Relaxed structures from a DFT study of O on N's site next to S on N's site in BN (F-43m)

They can include metastable forms and reference structures, such as a clean host or a free molecule. Learned potentials proposed many of the starting structures, and made any amorphous part.

A periodic cell (B128N126OS), relaxed in DD-r2SCAN (22.4% exact exchange):
256
Lattice="-7.1836 7.1836 7.1836 7.1836 -7.1836 7.1836 7.1836 7.1836 -7.1836" pbc="T T T"
B 7.179 5.401 -5.384
N 4.485 4.488 -4.483
N 8.085 4.522 -4.45
N 6.282 6.286 -4.489
N 4.494 8.081 -4.494
B 3.582 3.591 -3.58
B 5.386 5.391 -3.582
B 7.183 3.635 -3.52
N 8.092 2.705 -2.657
N 6.281 4.519 -2.654
N 4.488 6.286 -2.695
N 4.463 2.715 -2.638
B 3.575 1.799 -1.775
B 7.185 1.798 -1.764
B 10.789 1.794 -1.775
B 5.378 3.606 -1.764
B 8.983 3.597 -1.775
B 3.59 5.384 -1.797
B 7.18 5.403 -1.775
B 5.391 7.184 -1.797
B 3.609 8.973 -1.823
N 4.48 0.896 -0.885
N 8.086 0.894 -0.88
N 11.682 0.898 -0.888
N 2.68 2.696 -0.886
N 6.281 2.699 -0.88
N 9.88 2.689 -0.889
N 4.483 4.499 -0.884
N 8.076 4.493 -0.889
N 2.692 6.28 -0.909
N 6.285 6.295 -0.888
N 4.492 8.078 -0.904
N 2.702 9.86 -0.922
B 1.882 8.843 -0.115
B 3.585 -0.001 0.003
B 7.183 -0.006 0.007
B 10.777 0.003 0.007
B 1.785 1.8 0.004
B 5.381 1.796 0.007
B 8.981 1.796 0.008
B 3.58 3.598 0.006
B 7.182 3.594 0.008
B 10.772 3.592 -0.002
B 1.783 5.394 -0.007
B 5.39 5.39 0.007
B 8.979 5.385 -0.002
B 3.61 7.16 -0.005
B 3.594 10.767 -0.001
B 1.786 12.575 -0.001
N 4.487 -0.9 0.899
N 11.667 -0.893 0.899
N -0.898 0.898 0.898
N 2.685 0.897 0.898
N 6.282 0.895 0.899
N 9.88 0.898 0.901
N 0.89 2.698 0.898
N 4.481 2.698 0.899
N 8.077 2.69 0.9
N 2.68 4.5 0.898
N 6.285 4.493 0.901
N 9.86 4.474 0.892
N 0.867 6.316 0.888
N 4.493 6.281 0.899
N 2.716 8.048 0.893
N 4.487 9.873 0.896
N 0.892 13.467 0.896
S 0.782 9.763 0.961
B 3.601 -1.786 1.8
B 1.79 0.003 1.795
B 5.385 -0.001 1.792
B 8.982 -0.003 1.792
B 12.571 0.003 1.794
B -0.005 1.801 1.794
B 3.582 1.798 1.792
B 7.182 1.795 1.79
B 10.78 1.801 1.792
B 1.783 3.598 1.794
B 5.383 3.596 1.792
B 8.98 3.593 1.786
B -0.016 5.407 1.796
B 3.586 5.388 1.796
B 7.187 5.394 1.792
B 1.79 7.18 1.819
B 5.39 7.184 1.794
B 3.604 8.976 1.8
B -1.801 10.771 1.819
B 1.877 10.857 1.917
B -1.375 7.606 2.03
B -0.202 8.779 2.276
N 2.69 -0.894 2.692
N 6.285 -0.904 2.683
N 9.88 -0.904 2.686
N 0.889 0.898 2.688
N 4.483 0.898 2.683
N 8.083 0.895 2.684
N -0.898 2.697 2.692
N 2.682 2.698 2.684
N 6.282 2.696 2.684
N 9.881 2.696 2.688
N 0.894 4.498 2.694
N 4.482 4.494 2.686
N 8.083 4.494 2.688
N -0.847 6.313 2.721
N 2.691 6.282 2.7
N 6.284 6.291 2.689
N -2.667 8.134 2.721
N 4.489 8.079 2.695
N 2.725 9.882 2.733
N 0.977 8.052 2.845
N -0.929 9.958 2.845
B 3.614 -3.589 3.616
B 1.797 -1.772 3.616
B 5.388 -1.803 3.582
B 8.979 -1.807 3.577
B -0.004 0.004 3.592
B 3.584 0.001 3.582
B 7.183 -0.008 3.572
B 10.781 -0.004 3.58
B -1.791 1.799 3.585
B 1.784 1.797 3.582
B 5.379 1.797 3.572
B 8.985 1.795 3.573
B -0.004 3.598 3.59
B 3.579 3.593 3.577
B 7.182 3.599 3.573
B -1.793 5.412 3.572
B 1.794 5.38 3.604
B 5.383 5.394 3.58
B -3.569 7.187 3.572
B 3.594 7.183 3.602
B 0.044 7.144 3.678
B -1.837 9.024 3.678
B 1.837 8.98 3.663
N 2.693 -2.693 4.494
N 6.285 -2.713 4.467
N 9.872 -2.695 4.489
N 0.889 -0.887 4.495
N 4.479 -0.907 4.467
N 8.083 -0.917 4.459
N -0.899 0.899 4.488
N 2.673 0.899 4.467
N 6.279 0.892 4.461
N 9.884 0.891 4.469
N -2.689 2.695 4.479
N 0.894 2.695 4.487
N 4.469 2.696 4.459
N 8.08 2.694 4.47
N -0.898 4.495 4.49
N 2.692 4.486 4.489
N 6.278 4.497 4.469
N -2.69 6.291 4.489
N 0.918 6.26 4.545
N 4.489 6.285 4.489
N -4.485 8.083 4.49
N -0.896 8.084 4.541
N 2.722 8.078 4.53
B 5.368 -0.018 5.349
B 8.984 -0.031 5.338
B 7.177 1.79 5.336
B 5.355 3.598 5.338
B 7.183 -5.386 5.388
B 5.387 -3.6 5.385
B 8.973 -3.593 5.39
B 3.585 -1.802 5.387
B 7.174 -1.825 5.353
B 1.787 0 5.385
B 0.001 1.796 5.388
B 3.562 1.787 5.353
B -1.794 3.594 5.381
B 1.794 3.586 5.39
B 8.975 3.588 5.366
B -3.592 5.389 5.381
B 0.001 5.372 5.408
B 3.587 5.387 5.386
B 7.176 5.406 5.361
B -1.8 7.181 5.405
B 1.809 7.175 5.419
B 5.386 7.188 5.386
N 6.277 -0.949 6.212
N 4.438 0.89 6.212
N 8.083 0.852 6.214
N 6.239 2.696 6.214
N 6.287 -4.49 6.286
N 4.484 -2.718 6.261
N 8.076 -2.693 6.28
N 2.668 -0.903 6.261
N 0.897 0.901 6.286
N -0.9 2.693 6.284
N 2.693 2.689 6.28
N -2.7 4.485 6.286
N 0.899 4.477 6.297
N 4.483 4.489 6.275
N 8.063 4.499 6.262
N -4.496 6.281 6.286
N -0.901 6.277 6.299
N 2.702 6.28 6.3
N 6.28 6.289 6.28
B 7.151 -0.061 7.069
B 5.325 1.765 7.07
B 7.046 3.679 7.069
B 7.179 -7.179 7.179
B 5.391 -5.383 7.188
B 7.173 -3.583 7.186
B 5.344 -1.793 7.181
B 0.003 0.004 7.188
B 3.594 -0.043 7.181
B -1.793 1.793 7.179
B 1.804 1.787 7.186
B 0.003 3.582 7.188
B 3.597 3.58 7.176
B -1.798 5.382 7.187
B 1.801 5.377 7.189
B 5.363 5.407 7.178
O 6.13 0.744 7.713
N 4.424 -0.963 7.997
N 4.492 -4.487 8.082
N 6.28 -2.685 8.081
N 0.899 -0.894 8.082
N -0.899 0.899 8.081
N 2.702 0.893 8.081
N 0.901 2.687 8.082
N 4.519 2.664 8.072
N -4.487 4.494 8.09
N -0.9 4.482 8.082
N 2.703 4.477 8.081
N 6.251 4.513 8.077
N 0.901 6.278 8.083
B 3.612 -1.775 8.932
B 5.388 -3.578 8.977
B 1.808 0.001 8.977
B 0.003 1.792 8.978
B 3.61 1.781 8.98
B -1.794 3.587 8.979
B 1.801 3.58 8.978
B 0.001 5.379 8.975
B 3.591 5.383 8.979
N 4.496 -2.682 9.869
N 2.704 -0.89 9.869
N 0.9 0.899 9.876
N -0.899 2.686 9.872
N 2.701 2.691 9.877
N -2.691 4.487 9.875
N 0.901 4.479 9.868
B 3.6 -3.581 10.76
B 1.806 -1.787 10.76
B 0.002 0.006 10.769
B -1.793 1.793 10.776
B 1.801 1.793 10.774
B 0 3.581 10.765
N 2.693 -2.693 11.668
N 0.898 -0.892 11.663
N -0.898 0.898 11.672
N -2.684 2.686 11.679
N 0.898 2.691 11.671
B 1.797 0.003 12.565
N 0.896 0.897 13.468

A periodic cell (B128N126OS, charge +2), relaxed in r2SCAN:
256
Lattice="-7.2192 7.2192 7.2192 7.2192 -7.2192 7.2192 7.2192 7.2192 -7.2192" pbc="T T T"
B 5.42 7.225 -5.409
N 4.514 4.516 -4.508
N 8.123 4.511 -4.511
N 6.319 6.317 -4.508
N 4.511 8.126 -4.507
B 3.608 3.613 -3.606
B 7.219 3.611 -3.608
B 10.826 3.605 -3.606
B 5.414 5.412 -3.604
B 9.028 5.405 -3.613
B 3.607 7.221 -3.601
B 7.22 7.196 -3.609
B 5.392 9.026 -3.608
N 4.51 2.71 -2.708
N 8.12 2.708 -2.706
N 11.729 2.706 -2.704
N 6.316 4.512 -2.705
N 9.926 4.51 -2.708
N 4.501 6.308 -2.702
N 8.122 6.313 -2.706
N 2.707 8.124 -2.703
N 6.284 8.091 -2.693
B 3.607 1.808 -1.809
B 7.218 1.812 -1.807
B 10.828 1.809 -1.801
B 5.413 3.61 -1.805
B 9.022 3.61 -1.805
B 3.602 5.408 -1.801
B 7.215 5.406 -1.8
B 1.802 7.22 -1.802
B 5.384 7.189 -1.793
B 3.599 9.022 -1.797
N 0.903 0.903 -0.903
N 8.123 0.905 -0.902
N 11.733 0.907 -0.898
N 2.707 2.706 -0.904
N 6.319 2.707 -0.905
N 9.923 2.709 -0.903
N 4.509 4.509 -0.901
N 8.12 4.511 -0.901
N 2.703 6.315 -0.9
N 6.308 6.306 -0.893
N 4.5 8.115 -0.891
N 2.705 9.926 -0.9
N 0.903 11.729 -0.904
B 7.226 0.012 -0.001
B 10.843 0.019 0.014
B 1.809 1.801 -0.009
B 5.423 1.805 -0.009
B 9.025 1.813 0.003
B 3.612 3.606 -0.006
B 7.219 3.609 0.001
B 10.821 3.613 -0.006
B 1.801 5.417 -0.005
B 5.408 5.404 0.008
B 9.02 5.409 0.002
B 3.597 7.212 0.009
B 7.208 7.185 0.033
B 1.8 9.024 0.002
B 5.372 9.004 0.04
B 0.003 10.83 0.001
B 3.597 10.824 0.005
B 1.805 12.627 -0.006
N 8.129 -0.9 0.905
N 11.738 -0.895 0.91
N -0.901 0.906 0.903
N 2.716 0.894 0.891
N 6.324 0.898 0.897
N 9.929 0.909 0.908
N 0.903 2.708 0.898
N 4.524 2.703 0.891
N 8.122 2.708 0.903
N 11.721 2.713 0.894
N 2.706 4.511 0.901
N 6.315 4.508 0.906
N 9.922 4.514 0.901
N 0.898 6.329 0.892
N 4.505 6.311 0.91
N 8.117 6.306 0.915
N 2.701 8.12 0.908
N 6.306 8.112 0.918
N 0.901 9.927 0.904
N 4.498 9.921 0.917
N -0.898 11.734 0.906
N 2.707 11.727 0.901
N 0.906 13.527 0.893
B 7.226 -1.806 1.817
B 10.843 -1.791 1.824
B 1.815 -0.03 1.775
B 5.426 -0.008 1.797
B 9.033 0.015 1.82
B 0.001 1.805 1.782
B 3.642 1.794 1.773
B 7.224 1.806 1.804
B 10.826 1.813 1.807
B 1.808 3.61 1.778
B 5.421 3.605 1.802
B 9.022 3.612 1.806
B -0.011 5.447 1.771
B 3.607 5.411 1.806
B 7.216 5.406 1.814
B 1.799 7.224 1.803
B 5.404 7.209 1.819
B -0.003 9.03 1.803
B 3.596 9.019 1.818
B -1.796 10.834 1.813
B 1.802 10.826 1.807
B 0.004 12.63 1.805
N 8.123 -2.707 2.71
N 2.716 -0.914 2.699
N 6.324 -0.909 2.703
N 9.929 -0.897 2.714
N 0.913 0.873 2.678
N 4.526 0.892 2.697
N 8.124 0.904 2.709
N -0.935 2.721 2.677
N 2.742 2.698 2.675
N 6.32 2.704 2.706
N 9.926 2.711 2.709
N 0.893 4.547 2.674
N 4.514 4.51 2.71
N 8.12 4.51 2.711
N -0.914 6.332 2.698
N 2.703 6.317 2.712
N 6.314 6.313 2.714
N 0.898 8.124 2.708
N 4.505 8.118 2.716
N -0.902 9.93 2.709
N 2.702 9.924 2.713
B 1.94 1.675 3.48
B -0.128 3.742 3.474
B 7.218 -3.612 3.617
B 5.423 -1.814 3.61
B 9.025 -1.802 3.618
B 3.642 -0.032 3.599
B 7.224 -0.001 3.611
B 5.427 1.798 3.603
B 9.024 1.808 3.613
B 3.64 3.604 3.602
B 7.222 3.608 3.611
B 10.818 3.617 3.607
B 1.804 5.435 3.601
B 5.421 5.414 3.615
B 9.019 5.416 3.61
B -1.847 5.454 3.59
B -0.014 7.241 3.594
B 3.609 7.223 3.616
B 7.216 7.217 3.616
B -1.81 9.033 3.606
B 1.8 9.027 3.613
B 5.409 9.02 3.619
N 8.12 -4.511 4.513
N 6.319 -2.71 4.512
N 9.923 -2.708 4.514
N 4.524 -0.914 4.508
N 8.122 -0.902 4.513
N 2.742 0.87 4.503
N 6.32 0.901 4.509
N -2.709 2.712 4.517
S 0.895 2.708 4.513
N 4.519 2.706 4.511
N 8.122 2.707 4.512
N 2.738 4.547 4.528
N 6.318 4.512 4.514
N -0.933 4.552 4.508
N -2.722 6.332 4.507
N 0.897 6.319 4.516
N 4.521 6.327 4.519
N -0.906 8.126 4.509
N 2.703 8.12 4.518
B 7.219 -5.413 5.416
B 5.413 -3.61 5.415
B 9.022 -3.61 5.415
B 3.612 -1.811 5.411
B 7.219 -1.804 5.414
B 1.808 -0.027 5.415
B 5.421 -0.003 5.41
B 3.64 1.797 5.409
B 7.222 1.806 5.413
B -1.838 3.615 5.42
B 5.428 3.613 5.418
B 9.021 3.609 5.414
B -3.622 5.419 5.41
B 3.649 5.444 5.426
B 7.222 5.415 5.416
B -0.063 5.497 5.351
B -1.819 7.236 5.403
B 1.806 7.237 5.422
B 5.423 7.227 5.419
B -0.128 1.669 5.547
B 1.968 3.712 5.517
N 6.316 -4.51 6.317
N 4.509 -2.706 6.314
N 8.12 -2.706 6.316
N 2.706 -0.904 6.316
N 6.315 -0.899 6.313
N 4.514 0.905 6.315
N 8.12 0.906 6.315
N 6.318 2.709 6.317
N -2.712 4.512 6.317
O 0.938 4.543 6.348
N 4.525 4.521 6.326
N -4.512 6.315 6.313
N -0.896 6.313 6.312
N 2.711 6.324 6.328
N 6.321 6.321 6.32
N -2.704 8.121 6.311
N 0.893 0.869 6.352
N -0.933 2.703 6.357
N 2.738 2.723 6.352
B 5.414 -5.409 7.217
B 7.215 -3.605 7.211
B 5.408 -1.797 7.209
B 3.607 0.001 7.216
B 7.217 0.009 7.211
B 1.804 1.796 7.24
B 5.421 1.81 7.219
B 3.649 3.621 7.249
B -1.813 5.41 7.215
B 5.429 5.423 7.228
B -7.215 7.219 7.216
B -3.605 7.214 7.209
B -0.063 3.546 7.302
B 1.866 5.486 7.291
N 6.308 -2.698 8.111
N 4.505 -0.895 8.116
N 2.703 0.907 8.122
N 6.314 0.909 8.118
N 0.897 2.711 8.124
N 4.521 2.714 8.132
N -0.896 4.507 8.118
N 2.711 4.524 8.129
N -2.699 6.309 8.114
B 5.384 -3.598 8.993
B 3.597 -1.796 9.017
B 1.799 -0.002 9.029
B 5.404 0.014 9.014
B -0.014 1.789 9.046
B 3.609 1.811 9.028
B -1.819 3.598 9.041
B 1.806 3.617 9.042
B -3.605 5.404 9.019
N 4.5 -2.696 9.92
N 2.701 -0.897 9.925
N 0.898 0.903 9.929
N 4.505 0.911 9.923
N -0.906 2.704 9.931
N 2.703 2.713 9.925
N -2.704 4.506 9.926
B 3.596 0.013 10.824
B 1.8 1.808 10.832
N 2.705 -2.705 11.731
N 0.901 -0.901 11.732
N -0.902 0.905 11.735
N 2.702 0.908 11.729
B 1.802 0.002 12.631

A periodic cell (B128N126OS), relaxed in r2SCAN:
256
Lattice="-7.2192 7.2192 7.2192 7.2192 -7.2192 7.2192 7.2192 7.2192 -7.2192" pbc="T T T"
B 7.215 5.428 -5.411
N 4.507 4.51 -4.506
N 8.125 4.544 -4.473
N 6.313 6.317 -4.511
N 4.516 8.121 -4.517
B 3.6 3.609 -3.598
B 5.413 5.417 -3.6
B 7.218 3.651 -3.54
N 4.485 2.728 -2.651
N 8.131 2.718 -2.671
N 6.312 4.54 -2.668
N 4.511 6.317 -2.708
B 3.592 1.808 -1.784
B 7.22 1.806 -1.773
B 10.842 1.803 -1.784
B 5.405 3.624 -1.773
B 9.027 3.614 -1.784
B 3.608 5.411 -1.806
B 7.216 5.429 -1.784
B 5.418 7.219 -1.806
B 3.627 9.017 -1.832
N 4.502 0.9 -0.889
N 8.126 0.898 -0.885
N 11.739 0.903 -0.892
N 2.693 2.709 -0.891
N 6.312 2.712 -0.885
N 9.928 2.703 -0.894
N 4.505 4.521 -0.888
N 8.116 4.515 -0.894
N 2.706 6.311 -0.913
N 6.316 6.326 -0.892
N 4.515 8.117 -0.909
N 2.716 9.909 -0.927
B 1.891 8.889 -0.114
B 3.602 -0.001 0.003
B 7.219 -0.006 0.007
B 10.83 0.003 0.007
B 1.794 1.809 0.004
B 5.407 1.805 0.007
B 9.025 1.805 0.008
B 3.598 3.615 0.006
B 7.218 3.612 0.008
B 10.825 3.61 -0.002
B 1.792 5.421 -0.008
B 5.416 5.417 0.007
B 9.023 5.412 -0.002
B 3.628 7.195 -0.006
B 3.612 10.82 -0.001
B 1.795 12.637 -0.001
N 4.509 -0.904 0.903
N 11.725 -0.898 0.903
N -0.902 0.902 0.902
N 2.698 0.902 0.903
N 6.313 0.9 0.904
N 9.929 0.903 0.905
N 0.894 2.711 0.903
N 4.503 2.711 0.904
N 8.117 2.704 0.904
N 2.693 4.523 0.902
N 6.316 4.515 0.905
N 9.909 4.496 0.897
N 0.871 6.347 0.893
N 4.516 6.312 0.903
N 2.729 8.088 0.897
N 4.509 9.922 0.9
N 0.896 13.534 0.9
S 0.786 9.812 0.965
B 3.619 -1.795 1.809
B 1.799 0.004 1.804
B 5.412 -0.001 1.801
B 9.027 -0.003 1.8
B 12.633 0.003 1.803
B -0.005 1.809 1.803
B 3.6 1.807 1.801
B 7.218 1.804 1.799
B 10.834 1.81 1.801
B 1.792 3.616 1.803
B 5.41 3.614 1.8
B 9.025 3.612 1.794
B -0.016 5.434 1.806
B 3.604 5.415 1.805
B 7.223 5.42 1.801
B 1.799 7.215 1.827
B 5.417 7.22 1.803
B 3.622 9.021 1.808
B -1.81 10.824 1.827
B 1.885 10.91 1.925
B -1.387 7.638 2.046
B -0.207 8.818 2.283
N 2.703 -0.899 2.705
N 6.316 -0.908 2.697
N 9.929 -0.909 2.7
N 0.894 0.903 2.701
N 4.505 0.903 2.697
N 8.123 0.9 2.698
N -0.902 2.71 2.706
N 2.695 2.711 2.697
N 6.313 2.71 2.698
N 9.93 2.71 2.701
N 0.898 4.52 2.707
N 4.505 4.516 2.7
N 8.123 4.517 2.701
N -0.852 6.342 2.736
N 2.704 6.313 2.713
N 6.315 6.322 2.702
N 4.511 8.119 2.708
N -2.683 8.173 2.736
N 2.738 9.931 2.746
N 0.98 8.091 2.857
N -0.934 10.006 2.857
B 3.632 -3.607 3.634
B 1.806 -1.781 3.634
B 5.414 -1.812 3.599
B 9.024 -1.816 3.595
B -0.004 0.004 3.61
B 3.602 0.001 3.6
B 7.219 -0.008 3.589
B 10.835 -0.004 3.597
B -1.8 1.808 3.603
B 1.793 1.806 3.6
B 5.405 1.806 3.589
B 9.03 1.804 3.591
B -0.004 3.615 3.609
B 3.597 3.61 3.595
B 7.218 3.617 3.591
B -1.803 5.437 3.591
B 1.803 5.406 3.622
B 5.41 5.421 3.597
B -3.588 7.223 3.591
B 3.611 7.219 3.619
B 0.043 7.178 3.697
B 1.845 9.024 3.68
B -1.847 9.069 3.697
N 2.707 -2.707 4.516
N 6.316 -2.726 4.489
N 9.921 -2.708 4.512
N 0.893 -0.891 4.517
N 4.502 -0.911 4.489
N 8.123 -0.922 4.481
N -0.903 0.903 4.51
N 2.687 0.903 4.489
N 6.31 0.897 4.483
N 9.933 0.895 4.491
N -2.702 2.708 4.502
N 0.899 2.708 4.51
N 4.492 2.71 4.481
N 8.121 2.707 4.492
N -0.902 4.517 4.513
N 2.705 4.508 4.512
N 6.309 4.52 4.491
N -2.704 6.322 4.512
N 4.511 6.317 4.511
N -4.509 8.123 4.513
N 0.922 6.291 4.568
N -0.901 8.124 4.565
N 2.734 8.118 4.551
B 7.218 -5.412 5.414
B 5.413 -3.617 5.412
B 9.017 -3.611 5.416
B 3.602 -1.811 5.414
B 7.209 -1.833 5.38
B 1.796 0 5.412
B 5.395 -0.018 5.375
B 9.03 -0.031 5.365
B 0.001 1.805 5.414
B 3.58 1.796 5.38
B 7.213 1.799 5.362
B -1.803 3.611 5.408
B 1.803 3.604 5.416
B 5.382 3.616 5.365
B 9.019 3.606 5.392
B -3.61 5.415 5.408
B 0.002 5.398 5.436
B 3.605 5.414 5.413
B 7.211 5.433 5.387
B -1.809 7.217 5.433
B 1.818 7.211 5.446
B 5.413 7.224 5.413
N 6.309 -0.953 6.244
N 4.46 0.895 6.244
N 8.124 0.857 6.243
N 6.27 2.711 6.243
N 6.318 -4.512 6.317
N 4.506 -2.731 6.292
N 8.116 -2.707 6.311
N 2.682 -0.907 6.292
N 0.902 0.905 6.318
N -0.904 2.706 6.316
N 2.706 2.702 6.311
N -2.713 4.507 6.317
N 0.903 4.499 6.329
N 4.505 4.512 6.306
N 8.103 4.522 6.292
N -4.518 6.312 6.317
N -0.906 6.308 6.33
N 2.715 6.311 6.331
N 6.311 6.321 6.31
B 7.189 -0.06 7.103
B 5.353 1.775 7.103
B 7.083 3.697 7.105
B 7.215 -7.215 7.215
B 5.417 -5.41 7.223
B 7.209 -3.6 7.222
B 5.37 -1.801 7.218
B 0.004 0.004 7.223
B 3.613 -0.043 7.218
B -1.801 1.802 7.215
B 1.813 1.795 7.222
B 0.003 3.6 7.223
B 3.615 3.598 7.212
B -1.807 5.408 7.223
B 1.809 5.404 7.225
B 5.389 5.434 7.214
O 6.167 0.754 7.749
N 4.447 -0.966 8.038
N 4.515 -4.51 8.122
N 6.311 -2.698 8.121
N 0.904 -0.899 8.122
N -0.904 0.904 8.121
N 2.715 0.897 8.121
N 0.905 2.7 8.122
N 4.541 2.677 8.112
N -4.509 4.516 8.13
N -0.904 4.504 8.122
N 2.717 4.499 8.121
N 6.282 4.535 8.116
N 0.905 6.309 8.123
B 5.415 -3.596 9.021
B 3.631 -1.782 8.977
B 1.817 0.001 9.021
B 0.003 1.801 9.023
B 3.628 1.79 9.025
B -1.802 3.605 9.023
B 1.81 3.598 9.023
B 0.001 5.406 9.02
B 3.609 5.41 9.024
N 4.519 -2.696 9.918
N 2.718 -0.895 9.918
N 0.904 0.904 9.925
N -0.903 2.7 9.921
N 2.714 2.704 9.926
N -2.705 4.509 9.924
N 0.905 4.501 9.917
B 3.617 -3.598 10.813
B 1.815 -1.796 10.813
B 0.002 0.006 10.822
B -1.802 1.802 10.829
B 1.809 1.802 10.828
B 0 3.599 10.819
N 2.707 -2.706 11.726
N 0.902 -0.896 11.721
N -0.903 0.903 11.729
N -2.697 2.699 11.736
N 0.902 2.705 11.729
B 1.805 0.003 12.628
N 0.9 0.902 13.535
